{"compound": "monoclinic Re4 S5 Se3", "space_group": "Pm, No. 6", "system": "-4.5% (001) biaxial strain", "method": "optB88-vdW", "density of states N(E) averaged over approximately EF ± 0.4 eV [states/eV per atom]": 0.281}
{"compound": "rhombohedral Fe3 S8 Ta3", "space_group": "R-3m, No. 166", "method": "DFT-PBEsol", "density of states N(E) averaged over approximately EF ± 0.4 eV [states/eV per atom]": 0.860, "spin polarization around the Fermi energy [%]": -48.75, "maximum local spin moment [μ_B]": 2.470}
{"compound": "V2TaNbO8", "space_group": "C2/m", "system": "-3% uniaxial strain along [100]", "method": "DFT-PBE", "density of states N(E) averaged over approximately EF ± 0.4 eV [states/eV per atom]": 0.523, "spin polarization around the Fermi energy [%]": 88.41, "maximum local spin moment [μ_B]": 1.682, "strain energy per atom [meV/atom]": 4.390, "uniaxial stress σ (positive in tension) [GPa]": -3.838}
{"compound": "tetragonal Co4 Fe7 Pt3", "space_group": "P4/mmm, No. 123", "method": "DFT-r2SCAN", "density of states N(E) averaged over approximately EF ± 0.4 eV [states/eV per atom]": 0.505, "spin polarization around the Fermi energy [%]": -50.70, "maximum local spin moment [μ_B]": 3.337}
{"compound": "rhombohedral C5 Hf8", "space_group": "R-3m, No. 166", "system": "+2% (0001) biaxial strain", "method": "rev-vdW-DF2", "density of states N(E) averaged over approximately EF ± 0.4 eV [states/eV per atom]": 0.390}
{"compound": "MnPtAgPb", "space_group": "F-43m", "method": "DFT-PBEsol", "density of states N(E) averaged over approximately EF ± 0.4 eV [states/eV per atom]": 0.422, "spin polarization around the Fermi energy [%]": -16.87, "maximum local spin moment [μ_B]": 3.936}
{"compound": "GaB7N7P", "space_group": "Imm2", "method": "DFT (LDA)", "density of states N(E) averaged over approximately EF ± 0.4 eV [states/eV per atom]": 0.065}
{"compound": "monoclinic Cu4 O8 Si1 Sn1", "space_group": "P2/m, No. 10", "system": "-3% (001) biaxial strain", "method": "DFT (LDA)", "remark": "doubtful: the average over energy may be far from the value at the Fermi level itself, and can even change the other way", "density of states N(E) averaged over approximately EF ± 0.4 eV [states/eV per atom]": 0.554}